the reaction WOCl3* → WOCl2* + Cl* on W(110) by r²SCAN+rVV10//rev-vdW-DF2 (remark: the same calculation in rev-vdW-DF2 missed its lab check; further bonds break past the saddle) → forward activation barrier from the adsorbed reactant 0.18 eV
clean a-InGaZnO₄ slab, surface Zn atom (bonded to 3 O, and to C of the adsorbate; 1.5 Å below the adsorbate-free surface's top heavy atom) beside intact adsorbed MgCp2, surface coverage 0.86 nm⁻² by r²SCAN ΔSCF on r²SCAN+rVV10 geometries (remark: its lab check passed, but had no case like this; one small patch, and a learned potential made the glass; partly dissociated, with a bond stretched by over 18%; at best metastable, as a reacted form is lower) → Zn 2p3/2 binding energy shift relative to the substrate peak 0.22 eV, ΔBE_initial(Zn 2p3/2) vs. substrate peak 0.41 eV, ΔBE_final(Zn 2p3/2) vs. substrate peak -0.19 eV
fluorinated (1̄11) surface of monoclinic ZrO₂ with 18.0 F atoms per nm², reaction Zr(hfac)4* → Zr vacancy + Zr(hfac)4(g) at a top Zr atom (originally bonded to already come out onto the surface, 6.4 Å from its site, and has 6 F), on a reconstructed surface, cell area 1.33 nm² by rev-vdW-DF2//r²SCAN+rVV10 (remark: not checked against measurements; crowded by its periodic images; the surface has many rebuilt forms, and lower ones may exist; the surface is metastable, as it has a lower form) → etch product desorption energy 1.44 eV
two-atom system of uncharged Si and La in free space, lowest-lying state found, measured from the free-atom dissociation limit by scalar-relativistic ωB97M-V (remark: not checked against measurements) → interaction energy at a separation of 1.2 Å 69.57 eV, interaction energy at a separation of 1.3 Å 46.39 eV, interaction energy at a separation of 1.4 Å 30.26 eV, interaction energy at a separation of 1.5 Å 19.08 eV, interaction energy at a separation of 1.6 Å 11.53 eV, interaction energy at a separation of 1.8 Å 3.016 eV
solid C3H9B (SMILES CB(C)C), C2/c molecular crystal with 4 formula units in the primitive unit cell by PBE0-D4//rev-vdW-DF2 (remark: the same calculation in rev-vdW-DF2 missed its lab check on differences between like compounds; melting and decomposition are ignored; the volume may be wrong, to judge by measurements) → log₁₀(P_sat/Pa) at -175 °C -1.6, log₁₀(P_sat/Pa) at -125 °C 3.6, log₁₀(P_sat/Pa) at -75 °C 6.1, log₁₀(P_sat/Pa) at 25 °C 8.5, temperature for a sublimation pressure of 1 Torr 129 K
the reaction Ta((CH3)3CN)(N(CH3)2)2(NH3)* → Ta((CH3)3CN)(N(CH3)2)2* + NH3* on N-terminated ε-TaN(10-11) by harmonic transition-state theory on r²SCAN+rVV10//rev-vdW-DF2 (remark: the same calculation in rev-vdW-DF2 missed its lab check on barriers) → log10(k1/s⁻¹), forward step, T = 200 °C 10.3, log10(k1/s⁻¹), forward step, T = 300 °C 10.9, log10(k1/s⁻¹), forward step, T = 400 °C 11.4, log10 of the backward rate constant in site⁻¹ s⁻¹ at 300 °C and unit coverages -3.8
Si(111), with one H on each top Si atom, etch step (*Si)SiHCl2 + H2O(g) → *SiH + SiHCl2(OH)(g) (H2O breaking the last Si-Si back bond), 1.15 nm² cell by HSE06-D3(BJ)//r²SCAN+rVV10 (remark: its k-points omit Γ, so the gap may be too wide) → E_LUMO of the reacted slab (E_vac = 0, any gas product removed) -3.42 eV
Ge-F bond breaking in Ge(OH)₃-F (etch species: OH⁻, solvent: water), plus 3 explicit H2O, etchant conc. 1 M, proceeding associatively by B3LYP-D4/C-PCM (remark: this method missed its lab check) → ΔG(lower → upper point) at T = 25 °C using the barrier-determining pair from ωB97M-V 33.1 kJ/mol